Simulation summary

Manganese replacing nickel (5-fold site) in Ni₂Ti₂HfSi₃ (space group Pm) (1 of 8 replaced) was studied in DFT-r2SCAN, where its average DOS within approximately ±0.4 eV of the Fermi level equals 0.752 states/eV per atom.

Hg₆As₃PCl₄ (space group P1) was studied in HSE06+D3, where its computed bandgap equals 1.52 eV.

VMo₃SeTe₇ (space group P3m1) was studied in DFT (LDA) (remark: doubtful: the moment doesn't fit the electron count, so bands are partly filled on this k-mesh), where its computed energy gap between occupied and unoccupied states equals 0.000 eV.

Within r²SCAN+SOC, antimony replacing gold in AuPd₂Se₃ (space group P3̄m1) (1 of 6 replaced) is found to have an average DOS within approximately ±0.4 eV of the Fermi level of 0.258 states/eV per atom.

The (101) surface of SrGaAlSe4 (space group P4/nbm) (9.6 Å film) was studied in DFT-HSE06, where its surface energy σ equals 0.56 J/m².

Molybdenum replacing antimony (site 4 of 4) in Sb₄Te₃ (space group C2/m) (1 of 24 replaced) was studied in DFT (LDA) (remark: doubtful: it includes the strain energy of another functional's geometry), where its substitution energy E_sub equals 1.46 eV.

A neutral oxygen vacancy defect (site 2 of 4) in Ti₃GeO₈ (space group P4̄m2) (cell size N_atoms = 48) was studied in DFT-PBEsol (remark: doubtful), where its total magnetization of the cell equals 0.365 μB and its maximum atom-resolved spin moment equals 0.038 μB.

Silicon replacing phosphorus in Ga₆N₃P₂As (space group C222) (1 of 4 replaced) was studied in DFT-PBEsol (remark: doubtful), where its substitution energy E_sub equals 2.05 eV.

In7N2PAs4 (space group Imm2) was studied in HSEsol, where its computed energy gap between occupied and unoccupied states equals 0.046 eV.

Within DFT-PBEsol, a neutral phosphorus vacancy defect (site 2 of 6) in In₇P₆Sb (space group R3m) (cell size N_atoms = 42) (remark: doubtful) is found to have a total magnetization of the cell of 0.064 μB and a maximum atom-resolved spin moment of 0.007 μB.

Within DFT-HSE06, K2Pt (space group Fm-3m) is found to have a computed bandgap of 2.17 eV.

The (112̄0) face of ordered In₀.₂₅Al₀.₇₅P₀.₅Sb₀.₅ (space group P3m1) (4.2 Å thick layer) was studied in DFT-HSE06, where its computed lowest direct band-gap energy E_dir equals 2.547 eV.

Within DFT (LDA), the neutral boron interstitial in MnLaSiN (space group P4/nmm) (cell size N_atoms = 32) is found to have an average DOS within approximately ±0.4 eV of the Fermi level of 0.538 states/eV per atom, a spin polarization near EF of 20.37 %, a total magnetization of the cell of 9.127 μB and a maximum atom-resolved spin moment of 1.473 μB.

Zn₉Ni₂Hf₃ (space group Immm) was studied in PET-OMat-S (machine-learned potential) (remark: without LO-TO splitting), where its ω_max(Γ) equals 244 cm⁻¹.

Within LDA+SOC, a sheet of As (space group P3̄m1) (2L) is found to have a valence band maximum below the vacuum level of 5.25 eV.

Within DFT-r2SCAN, WN₂ (space group P6₄22) is found to have a computed bandgap of 1.14 eV.

The (112̄0) face of SnCsSbBr₆ (space group P312) (3.7 Å thick layer) was studied in DFT-HSE06, where its computed lowest direct band-gap energy E_dir equals 2.973 eV.

The neutral fluorine interstitial in NbCaSi₂O₇ (space group C2) (33-atom supercell, elemental reference states) was studied in SevenNet-l3i5 (machine-learned potential), where its formation energy equals -3.09 eV.

A neutral silver-on-calcium antisite in Ag₂Ca (space group Imma) (24-site supercell, μ_Ag at the Ag-rich limit) was studied in DFT-r2SCAN, where its formation energy equals 0.83 eV.

CsKCd2SbAs (space group P1) was studied in DFT-r2SCAN, where its formation energy per atom equals -0.52 eV atom⁻¹.

Within rMGGAC, gallium replacing aluminum (site 1 of 4) in Al₄In₂As₃Sb₃ (space group Cm) (12.5% Ga substitution) is found to have a computed width of the largest electronic gap close to EF of 1.383 eV and a computed energy gap between occupied and unoccupied states of 1.383 eV.

Within r²SCAN+rVV10, AlCu₅Co (space group R3m) is found to have a magnetic moment per atom of 0.27 μ_B/atom.

Within HSE12s, the (101) face of Ni₂PdPtFe₂ (space group P4/mmm) (10.2 Å thick layer) is found to have a computed bandgap of 0.00 eV.

Within DFT-PBEsol, nitrogen replacing oxygen in YLaSbO₂ (space group I4mm) (1 of 10 replaced) is found to have an average DOS within approximately ±0.4 eV of the Fermi level of 0.183 states/eV per atom.

The (110) face of NiZrGe half-Heusler (8.2 Å thick layer) was studied in DFT-HSE06, where its computed lowest direct band-gap energy E_dir equals 0.500 eV.

The (110) face of Zn₂Ag₈Sc (space group C2/m) (4.0 Å thick layer) was studied in DFT-r2SCAN, where its workfunction equals 4.31 eV.

ordered Sc₂Si₀.₅Ge₀.₅S (space group P2/m) was studied in DFT-PBEsol, where its cell length a equals 6.402 angstrom, its length of lattice vector b equals 3.697 angstrom, its c-axis length equals 6.620 angstrom, its ρ_calc equals 3.859 g/cm³, its mean distance to the closest neighbouring atom equals 2.635 angstrom and its average distance between Si and its 6 nearest neighbours equals 2.662 angstrom.

Ba substituting for Y in YB6 (space group Pm-3m) (1 in 4) was studied in N12, where its substitution energy E_sub equals -0.09 eV.

The (0001) face of Fe₃As (space group P6₃/mmc) (10.5 Å thick layer) was studied in DFT-HSE06 (remark: doubtful: it includes the strain energy of another functional's geometry), where its surface energy σ equals 1.17 J/m².

Within DFT-r2SCAN, lithium replacing silver in ZnAg₄La (space group F4̄3m) (1 of 16 replaced) is found to have an average DOS within approximately ±0.4 eV of the Fermi level of 0.433 states/eV per atom.

In₃Ag₆Au₅ (space group P3m1) was studied in DFT-PBEsol, where its B0 equals 113 GPa.

Within vdW-DF-cx, a neutral silicon-on-iridium antisite (site 1 of 3) in Ir₄TaCa₂Si₃ (space group P4̄m2) (30-atom supercell, elemental reference states) (remark: doubtful: it includes the strain energy of another functional's geometry) is found to have a formation energy of 1.82 eV.